First-principles data

Rb2KBi (P63/mmc, no. 194) by r2SCAN+rVV10 → Bi 6p orbital occupancy per atom 4.7, centroid of the occupied Bi 6p PDOS (E_VBM = 0) -0.34 eV
MnPt5 (C2/m, no. 12) by r2SCAN → rigidity modulus 77.1 GPa, Young's modulus of elasticity 209 GPa, Poisson's ratio 0.35, mass per unit volume 18.9 g/cm³, bulk modulus of elasticity 237 GPa, universal elastic anisotropy (A_U) 0.38
C12H12Cu3N8 (P-1, no. 2) by r2SCAN+rVV10 shifted to the HSE06 gap → RI at 589 nm (vibration direction 20° from b) 1.75, index of refraction at 22° to the a-axis for a wavelength of 589 nm 1.84, refractive index at 589 nm at 14° to the c axis 1.95
Ni2PdSe6 (C2/m) by r2SCAN+rVV10 → colour parameter L* 85, a* value -3, CIELAB b* (+ yellow, − blue) 2, CIELAB chroma C* 3
CsSb(SO4)2 (P212121, no. 19) by HSE06 → calculated E_g^dir 5.68 eV, calculated band-gap energy (incl. SOC) 5.57 eV, calculated min. direct gap (incl. SOC) 5.59 eV
BaMg2Si (P4/nmm, no. 129) by r2SCAN → atomic volume 28.2 Å³ per atom
Er3Os (Pnma) by r2SCAN → real part of the dielectric constant at a wavelength of 633 nm 3.8, imaginary part of the dielectric function at 633 nm 21
MgZn2-type ZrTc2 by r2SCAN → g(E_F) 0.90 per eV per atom
Sc4RuRh (P4/mmm) by r2SCAN → atomic volume 19.9 Å³ per atom
LiAlB2O5 (C2/c, no. 15) by r2SCAN → single-crystal elastic constant C46 2.3 GPa
C13H13N3OS (P21, no. 4) by r2SCAN+rVV10 → electron mass parallel to the b-axis 10 m_e, effective mass of electrons at an angle of 11° to [101] 22 m_e, effective mass of electrons at an angle of 11° to [10−1] 30 m_e
HgPu(SO4)2 (C2/m, no. 12) by r2SCAN+rVV10 → magnetic moment on the mercury atom -0.16 μ_B, magnetic moment on the plutonium atom 3.81 μ_B
V4GaSnC2 (P-6m2) by r2SCAN → principal EFG component V_zz at the Ga site -13.2 ×10²¹ V/m², η_Q(Ga) 0.00, magnitude of C_Q(Ga) 54.5 MHz, highest NQR transition frequency for Ga 27.2 MHz, principal EFG component V_zz at the Sn site -26.1 ×10²¹ V/m², η_Q(Sn) 0.00
CoScF5 (C2/c, no. 15) by r2SCAN+U → average spin moment per Co atom including induced moments 3 μ_B
MnRh4Al3 (I4/mmm) by r2SCAN → real part of the dielectric constant at a wavelength of 633 nm 2.5, imaginary part of the dielectric function at 633 nm 18
SrTaGe3 (P63/mmc) by r2SCAN → mean atoms-in-molecules (AIM) charge on Sr 1.38 e, mean atoms-in-molecules (AIM) charge on Ta 0.92 e, mean atoms-in-molecules (AIM) charge on Ge -0.77 e
SrSb2 (Pnma, no. 62) by r2SCAN+rVV10 → ρλ along the worst axis 260 ×10⁻¹⁶ Ω m²
TiV2Pd8 (C2/m) by r2SCAN → average Bader volume of Ti 9.6 Å^3, average Bader volume of V 10.3 Å^3, average Bader volume of Pd 16.4 Å^3
Fe2Pd6Pt (P21/c, no. 14) by r2SCAN → Fe 3d contribution to N(E_F) in states per eV per Fe atom 0.51, Pd 4d contribution to N(E_F) in states per eV per Pd atom 0.41, Pt 5d contribution to N(E_F) in states per eV per Pt atom 0.55
BaAs2 (P21/c, no. 14) by r2SCAN+rVV10 → formation energy from the elements -0.99 eV atom⁻¹
Sc3Zr3NiTe2 (P-62m, no. 189) by r2SCAN → density of states at the Fermi energy including spin-orbit interaction 0.81 per eV per atom
Sc3MgIr8 (P3m1, no. 156) by r2SCAN → ρλ along the worst axis 31.5 ×10⁻¹⁶ Ω m²
ScHfW4 (F-43m) by r2SCAN → Sc 3d contribution to N(E_F) in states per eV per Sc atom 0.66, Hf 5d contribution to N(E_F) in states per eV per Hf atom 0.93, W 5d contribution to N(E_F) in states per eV per W atom 0.37
SrLaAuSn (F-43m, no. 216), 197Au nuclear gamma resonance (NGR) spectrum by r2SCAN → Au quadrupole splitting 0.00 mm/s